Calculated properties

TiSi2 (Fddd), Co migration by the vacancy mechanism, starting from Co on Si's site and a vacancy of Si, whose lowest pair has Co moved to Ti's site, axes a < b < c / optB86b-vdW on r²SCAN geometries (remark: not checked against measurements; the host rearranges differently round the pair and the lone vacancy) / impurity–vacancy binding energy (positive if attractive) 0.79 eV
TaTiN2 (I41/amd), Sb diffusion by exchange with a vacancy, ordered compound, not a random alloy, X_N–V_N pair (X = migrating atom) / PBEsol on r²SCAN geometries (remark: not checked against measurements) / impurity–vacancy binding energy (positive if attractive) 1.18 eV
NbN (P-6m2), Ca migration by the vacancy mechanism, on Nb's site, paired with a vacancy of Nb / PBEsol on r²SCAN geometries (remark: not checked against measurements; a structure wasn't relaxed in its final electronic state) / impurity–vacancy binding energy (positive if attractive) 0.69 eV
TiN (Fm-3m), Be diffusion by exchange with a vacancy, substituting for N, as a complex with a vacant N site / optB86b-vdW on r²SCAN geometries (remark: not checked against measurements) / impurity–vacancy binding energy (positive if attractive) 0.06 eV
RhSi (Pnma), Sn diffusion by exchange with a vacancy, at a Si lattice site with a paired Si vacancy, cell axes ordered b < a < c / PBEsol on r²SCAN geometries (remark: not checked against measurements) / impurity–vacancy binding energy (positive if attractive) 0.32 eV
CoSi2 (Fm-3m), Be diffusion by exchange with a vacancy, substituting for Si, as a complex with a vacant Si site / DFT-r2SCAN (remark: not checked against measurements) / impurity–vacancy binding energy (positive if attractive) 0.04 eV
TiSi (Pnma), Pd diffusion by exchange with a vacancy, on the Ti site, paired with a V_Ti, axes b < c < a / PBEsol on r²SCAN geometries (remark: not checked against measurements) / impurity–vacancy binding energy (positive if attractive) 0.41 eV
AlV2C (P63/mmc), Li diffusion by exchange with a vacancy, substituting for Al, as a complex with a vacant Al site / RPBE on r²SCAN geometries (remark: not checked against measurements) / impurity–vacancy binding energy (positive if attractive) -0.11 eV
Al3Ru2 (I4/mmm), Ta diffusion by exchange with a vacancy, begun from Ta on an Ru site and an Ru vacancy, lowest pair configuration with Ta relocated to an Al site / optB86b-vdW on r²SCAN geometries (remark: not checked against measurements; the host rearranges differently round the pair and the lone vacancy) / impurity–vacancy binding energy (positive if attractive) 0.24 eV
AlTi2N (P63/mmc), Hf diffusion by exchange with a vacancy, substituting for Al, as a complex with a vacant Al site / DFT-r2SCAN (remark: not checked against measurements) / impurity–vacancy binding energy (positive if attractive) 0.03 eV
ZrC (Fm-3m), Fe diffusion by exchange with a vacancy, substituting for C, as a complex with a vacant C site / RPBE on r²SCAN geometries (remark: not checked against measurements) / impurity–vacancy binding energy (positive if attractive) 0.24 eV
Ta2N (P-31m), Zn diffusion by exchange with a vacancy, substituting for Ta, as a complex with a vacant Ta site / RPBE on r²SCAN geometries (remark: not checked against measurements) / impurity–vacancy binding energy (positive if attractive) 0.21 eV
RhAl (Pm-3m), W migration by the vacancy mechanism, on Rh's site, paired with a vacancy of Rh / DFT-r2SCAN (remark: not checked against measurements) / impurity–vacancy binding energy (positive if attractive) -0.03 eV
NiSi2 (Fm-3m), Sn diffusion by exchange with a vacancy, substituting for Si, as a complex with a vacant Si site / optB86b-vdW on r²SCAN geometries (remark: not checked against measurements) / impurity–vacancy binding energy (positive if attractive) 0.45 eV
Mo3Si (Pm-3n), Nb diffusion by exchange with a vacancy, substituting for Mo, as a complex with a vacant Mo site / RPBE on r²SCAN geometries (remark: not checked against measurements) / impurity–vacancy binding energy (positive if attractive) 0.11 eV
NbB2 (P6/mmm), In diffusion by exchange with a vacancy, substituting for Nb, as a complex with a vacant Nb site / DFT-r2SCAN (remark: not checked against measurements; the ideal crystal is unstable in this method) / impurity–vacancy binding energy (positive if attractive) 0.20 eV